Simulation summary

When the recoil ejection of HfF from the surface of a-HfO₂ with 6.7 OH per nm², modified by swapping OH for F at 6.7 per nm² (outward-normal kick to the whole HfF group, 2 Hf-O and 3 Hf-F bonds to the surface, Hf 1.90 Å below the highest atom, 1.19 nm² cell, 0 K) is calculated with PBEsol on r²SCAN geometries (remark: not checked against measurements; a learned potential made the glass), the frozen-atom removal energy (to take neutral HfF far away with every atom frozen) is 19.75 eV.